First-principles data

When the La<sub>Zr</sub> defect in ordered Hf<sub>0.5</sub>Zr<sub>0.5</sub>O<sub>2</sub> (Pc) (polar orthorhombic polymorph, (001) planes occupied alternately by hafnium and zirconium, defect with net charge 0, electron spin 1/2 and symmetry close to C1) is calculated with DFT-HSE06 (remark: a lower, rearranged state exists), the net spin on all the Hf atoms is -0.01 electrons, the net spin on all the La atoms is 0.03 electrons, the net spin on all the O atoms is 0.99 electrons and the net spin on all the Zr atoms is -0.02 electrons.
We ran transition-state theory on optB88-vdW//r2SCAN+rVV10 on the reaction ZnEt2 → ZnEt* + Et* (ZnEt2 = diethylzinc) on amorphous Al2O3 with 7.2 OH per nm² (1.11 nm² cell, gas at 10 Pa) (remark: r2SCAN+rVV10 missed its lab check on sticking probabilities; a higher saddle may lie on the way; a lower path may exist; one patch of a glass that a learned potential made; other bonds change too; the slab has a lower form; with estimated vibrations) and found that its log10 of the rate constant of the reaction from the adsorbed state in s⁻¹ (250 °C) is -0.8.
When gaseous Ba(OH)⁺ (singlet, cation of: hydroxobarium) is calculated with ωB97X-D3(BJ), the Hirshfeld charge on the Ba atom is 1.34 e and the Hirshfeld charge on the hydroxo ligand is -0.35 e.
We ran r2SCAN+rVV10 on the reaction SiH3* + H* → SiH2* + H2(g) (elimination from an adsorbed fragment; the group's H leaves with the other site's H) at the two atoms of one dimer (Ge-SiH3 and Ge-H) on otherwise H-passivated Ge(001)-2×1 surface (A = 2.56 nm² per surface cell) (remark: not checked against measurements; a structure isn't fully relaxed; the path's product lies well above the lowest) and found that its reaction energy (to the separated products) is 2.31 eV and its desorption energy of the gaseous product is 0.03 eV.
We ran r2SCAN+rVV10//rev-vdW-DF2 on the reaction Ir(EtCp)(cod)* → Ir(cod)* + (EtCp)* on Si-terminated IrSi(011) (axes b < a < c) (cod: 1,5-cyclooctadiene) (remark: the same calculation in rev-vdW-DF2 missed its lab check; the barrier may be far too high, as the path may not begin at the reactant's lowest pose; DFT didn't follow the whole path) and found that its activation barrier from the adsorbed reactant is 1.11 eV and its energy of the transition state relative to the gas-phase reactant is -0.54 eV.
When an O atom (bonded to 3 In and 1 Zn; 3.08 Å from the defect) at an O vacancy (charge 0; the missing O was bonded to 1 In and 3 Zn; nearest metals In at 1.5 Å, Zn at 1.7 Å, Zn at 2.4 Å, Zn at 2.4 Å and In at 3.4 Å) in a-InZnO (In:Zn = 1:1) is calculated with LAK on r2SCAN geometries (remark: such values missed their lab check; a learned potential made the glass), the quadrupole coupling C_Q of ¹⁷O is -0.90 MHz.
When O interstitial at the 53° asymmetric GB (12 -10 -2 3)/(-4 -6 10 13) in hcp Ru (site no. 153 of 161 in order of increasing energy from a machine-learning potential, 0.77 solutes per nm²) is calculated with DFT-r2SCAN (remark: not checked against measurements), the segregation energy from its most stable site in bulk Ru (negative if bound) is 0.41 eV.
When a surface Si atom (bonded to 3 N, and to S of the adsorbate; 0.1 Å below the adsorbate-free surface's top heavy atom) beside reacted H2S (split into SH (on Si) and H (on N)) on β-Si<sub>3</sub>N<sub>4</sub> (0001) surface without adsorbates (θ = 0.67 nm⁻²) is calculated with r2SCAN+rVV10 (remark: the surface is metastable, as it has a lower form; other products may be lower), the shortest bond length Si-N is 1.72 Å, the longest bond length Si-N is 1.80 Å and the bond length Si-S (to the adsorbate) is 2.10 Å.